First-principles data

LAK on r2SCAN geometries gives an O atom (neighbours Zn at 1.89 Å (which has 4 O), In at 2.08 Å (6 O), In at 2.10 Å (5 O); 2.71 Å from the defect) at an O vacancy with one H 2.1 Å away (charge 0; as H on metal; the missing O was bonded to 2 In and 1 Zn; the metals nearest to the vacant site are In at 2.1 Å, In at 2.1 Å, Zn at 2.4 Å, Zn at 3.6 Å and Zn at 3.6 Å) in low-density a-InGaZnO4 (ρ = 5.53 g/cm³) (remark: not checked against measurements; a learned potential made the glass; the structure isn't a minimum in HSE06; it may ionize in a larger cell; this form is never the stable one in HSE06) a Fermi contact coupling A_iso of ¹⁷O of -37.8 MHz, a ¹⁷O hyperfine principal value (smallest in magnitude) of -30.9 MHz, an intermediate-magnitude principal value of the ¹⁷O hyperfine tensor of -31.4 MHz and a ¹⁷O HFC tensor principal value of greatest magnitude of -51.1 MHz.